First-principles data

Co2Hf2NbN5 (space group P21/m) by DFT (r2SCAN) -> heat of formation -1.0 eV per atom